PBEsol gives HgGe2SnS4 [No. 65] a density of states within about 0.2 eV of the Fermi level of 0.154 states/eV per atom.